With PBEsol, we obtain for an iodine substitutional on tellurium (I_Te) (site 4 of 4) in triclinic Te4Se5 (P1, no. 1) (6.25% I) a calculated energy separation between the highest filled and lowest empty states of 0.000 eV.

With MACE-MPA-0 (machine-learned potential), we obtain for neutral antisite indium on the phosphorus sublattice (In_P) in cubic ordered Al0.25In0.75P (P-43m, no. 215) (32-atom cell, from the pure elements) an E_f of 2.07 eV.

With SevenNet-l3i5 (machine-learned potential), we obtain for the (001) face of C49-TiSi2 (5.4 Å film) an E_surf of 1.78 J/m^2.

Calculations on the (110) face of tetragonal Li2CaSi (P4/mmm, no. 123) (10.0 Å film) with PBEsol yield a calculated band gap Eg of 0.00 eV.

Calculations on the (001) face of monoclinic MnFeGe2 (P2_1, no. 4) (9.4 Å film) with PBE yield a net magnetization of 1.07 Bohr magnetons per atom.

Calculations on the (11-20) face of rhombohedral ordered Ga0.25Al0.75P0.5Sb0.5 (R3m, no. 160) (4.2 Å film) with PBE yield an E_surf of 0.42 J/m^2.

Calculations on the (11-20) surface of PbCdSSe (R3m) (8.3 Å film) with PBE yield an ionization energy of 4.97 eV.

With PBEsol, we obtain for tetragonal HfZrCN (P4/mmm, no. 123) a lattice constant a of 3.240 angstrom, a lattice constant c of 4.579 angstrom, a mass density of 10.21 g/cc, a ⟨dNN⟩ of 2.289 angstrom and a minimum interatomic distance of 2.289 angstrom.

Calculations on orthorhombic InGaAl4As6 (C222, no. 21) with HSE06@PBE yield a calculated band gap Eg of 1.97 eV.

Calculations on a (111)-oriented film of Fe3Ga (about 8 Å thick) with r2SCAN+rVV10 yield a net magnetization of 1.93 Bohr magnetons per atom.

With PET-OMat-S (machine-learned potential), we obtain for the (010) face of orthorhombic TiW (Cmmm, no. 65) (4.5 Å film) an E_surf of 2.23 J/m^2.

Calculations on monoclinic ordered Zn0.5Cd0.5SiO3 (Cm, no. 8) with PW91 (remark: doubtful: it includes the strain energy of another functional's geometry) yield a heat of formation of -1.91 eV atom⁻¹.

With PBE+D3(BJ), we obtain for a neutral tellurium vacancy (V_Te) in hexagonal ordered Ta0.5Nb0.5STe (P-6m2, no. 187) (24-atom cell) a mean outward relaxation of the nearest neighbours around the defect of -0.192 angstrom and a largest host-atom relaxation distance of 0.239 angstrom.

Calculations on rutile VO2 (P42/mnm) with PBEsol yield a DOS near EF (about ±0.2 eV) of 0.506 states/eV per atom, a spin polarization around the Fermi energy of 94.90 % and a largest local spin magnetic moment μ_spin of 1.008 μ_B.

With PBEsol, we obtain for the (010) face of orthorhombic La3Pb7 (Cmmm, no. 65) (13.0 Å film) (remark: doubtful) a DOS near EF (about ±0.2 eV) of 0.543 states/eV per atom.

With PBE, we obtain for trigonal InGaAlN3 (P3m1, no. 156) a lowest q = 0 optical phonon frequency ν_opt (minus sign if imaginary) of 88.07 cm⁻¹.